Simulation summary

AlN(0001) surface with three F atoms per four surface Al atoms, surface Al atom (bonded to 3 N and 2 F; 1.7 Å below the surface's top heavy atom; one of 3 alike) / r2SCAN on r2SCAN+rVV10 geometries (remark: the slab has an unscreened polarization field) / Bader charge of Al (ground state) 2.44 e / Bader charge of Al (with the core hole, counting its charge) 2.67 e
clean α-Al₂O₃(0001) surface, surface Al atom (bonded to 3 O, and to Cl of the adsorbate; 0.4 Å above the adsorbate-free surface's top heavy atom; one of 3 alike) beside reacted NbCl5 (split into Cl4Nb (on Al and O) and Cl (on Al)), surface concentration Γ = 0.73 nm⁻² / r2SCAN on r2SCAN+rVV10 geometries (remark: other products may be lower) / Bader charge of Al (ground state) 2.46 e / Bader charge of Al (with the core hole, counting its charge) 2.88 e / range of the initial-state Al 2p3/2 shifts over the like atoms (highest less lowest) 0.21 eV
clean NiAl(110), surface Al atom (bonded to 6 Ni and 4 Al, and to N of the adsorbate; 0.1 Å above the adsorbate-free surface's top heavy atom; one of 2 alike) beside intact adsorbed NH, surface concentration Γ = 1.08 nm⁻² / r2SCAN on r2SCAN+rVV10 geometries / Bader charge of Al (ground state) 1.82 e / Bader charge of Al (with the core hole, counting its charge) 0.60 e
clean RuAl(110), surface Al atom (bonded to 6 Ru and 4 Al, and to Ru of the adsorbate; 0.3 Å below the adsorbate-free surface's top heavy atom) beside intact adsorbed (benzene)(1,3-cyclohexadiene)ruthenium, surface concentration Γ = 1.00 nm⁻² / r2SCAN on r2SCAN+rVV10 geometries (remark: partly dissociated, with a bond stretched by over 18%; at best metastable, as a reacted form is lower) / Bader charge of Al (ground state) 1.89 e / Bader charge of Al (with the core hole, counting its charge) 0.46 e
bare Al(111) slab, surface Al atom (bonded to 9 Al, and to Cl of the adsorbate; 0.2 Å above the adsorbate-free surface's top heavy atom; one of 2 alike) beside intact adsorbed AlCl3, surface concentration Γ = 0.91 nm⁻² / r2SCAN on r2SCAN+rVV10 geometries / Bader charge of Al (ground state) 0.41 e / Bader charge of Al (with the core hole, counting its charge) -0.84 e